Calculated properties

The (010) surface of orthorhombic MgSiN2 [Pna21] (6.5 Å film) was studied in HSE06, where its electron affinity equals 2.4 eV.
Within PBE+D3(BJ), an atomically thin sheet of monoclinic MgSn5O6 [Cm, no. 8] (1 layer) (remark: doubtful) is found to have an electron affinity of 2.7 eV.
An atomically thin sheet of hexagonal InS [P63/mmc, no. 194] (1 layer) was studied in LDA, where its electron affinity equals 4.7 eV.
tetragonal Sr2HfTiO6 (100) [I4/m, no. 87] (5.7 Å film) was studied in PBE, where its electron affinity equals 1.8 eV.
corundum-type In2O3 (0001) (7.3 Å film) was studied in PBEsol, where its electron affinity equals 5.2 eV. Measurements on In2O3 (Ia-3) find an electron affinity of 4.5 eV.
An atomically thin sheet of monoclinic SnPtSe4 [P2/m, no. 10] (2 layers) was studied in PBE+D3(BJ), where its electron affinity equals 4.6 eV.
Within r²SCAN+rVV10, wurtzite AlN (10-10) (13.5 Å film) is found to have an electron affinity of 2.7 eV. In experiments on AlN (wurtzite, P63mc), the electron affinity is 1.9 eV (298 K).
rhombohedral KBrF6 (11-20) [R-3, no. 148] (7.6 Å film) was studied in HSE06@PBE, where its electron affinity equals 4.3 eV.
rhombohedral Sc2Ni2SnTe (11-20) [R3m, no. 160] (8.6 Å film) was studied in PBEsol, where its electron affinity equals 3.9 eV.
A sheet of Zr2TiSnN4Cl4 [Fmm2] (2 layers) was studied in PBE+D3(BJ), where its electron affinity equals 5.3 eV.
Within PBE+D3(BJ), an atomically thin sheet of orthorhombic V2O5 [Pmmn, no. 59] (1 layer) is found to have an electron affinity of 6.8 eV. As measured, V2O5 (Pmmn) has an electron affinity of 6.46 eV.
The (110) surface of Cs2GeF6 [Fm-3m] (13.0 Å film) was studied in PBE0@PBE, where its electron affinity equals 1.4 eV.
Within HSE06@PBE, an atomically thin sheet of rhombohedral GaTe [R3m, no. 160] (3 layers) (remark: doubtful) is found to have an electron affinity of 3.9 eV.
The (10-11) surface of InGaO3 [R-3] (8.6 Å film) was studied in r2SCAN, where its electron affinity equals 5.0 eV.
Within PBEsol, hexagonal HfC (11-20) [P63mc, no. 186] (5.7 Å film) is found to have an electron affinity of 3.4 eV.
matlockite-type BaFCl (100) [P4/nmm, no. 129] (4.3 Å film) was studied in PBE, where its electron affinity equals 1.7 eV.
matlockite PbFCl (100) (4.1 Å film) was studied in HSE06@PBE, where its electron affinity equals 3.0 eV.
rhombohedral ordered Ge0.25Si0.75 (11-20) [R3m, no. 160] (7.8 Å film, hydrogen-capped) was studied in HSE06@PBE, where its electron affinity equals 3.2 eV.
Within HSE06@PBE, the (001) surface of Al4GeO8 [C2/m] (15.2 Å film) is found to have an electron affinity of 4.3 eV.
Within PBE, orthorhombic ordered Cd0.8Hg0.2Te (100) [Imm2, no. 44] (7.0 Å film) is found to have an electron affinity of 3.9 eV.
thortveitite-type Mg2As2O7 (110) [C2/m, no. 12] (10.2 Å film) was studied in PBEsol, where its electron affinity equals 4.4 eV.
The (010) surface of In2Ga3P2As3 [Imm2] (6.1 Å film) was studied in LAK, where its electron affinity equals 4.8 eV.
The (010) surface of Ga2AsP [Cm] (5.9 Å film) was studied in LDA, where its electron affinity equals 4.8 eV.
Within r²SCAN+rVV10, the (100) surface plane of nadorite (PbSbO2Cl) (11.4 Å film) is found to have an electron affinity of 4.2 eV.